crystal & case & theory & remark & average phonon-defect scattering rate at 1 THz [ns⁻¹] \\
\hline
β-gallium oxide & substitutional As impurity at the O site, 3-coordinated O site shared by two Ga tetrahedra, net charge -1, arsenic shifted off the lattice site, phonon–carrier scattering omitted, N_defect = 1×10^20 cm^-3 & HSE06 (partly with r2SCAN force constants) + T-matrix and Boltzmann transport & the same calculation in r2SCAN missed its lab check on dopants that give free carriers; the defect's scattering is probably a little low; the longest shear waves are probably too slow & 1.8 \\